DFT results

| Compound | Space group | Theory | Remark | Energy relative to the composition-weighted average of In$_{3}$GaTe$_{2}$SeS and Al$_{3}$GaTe$_{2}$SeS in their Cm forms [meV/atom] |
|---|---|---|---|---|
| AlIn2GaTe2SeS | No. 8 | optB86b-vdW | doubtful: it includes the strain energy of another functional's geometry | 2.545 |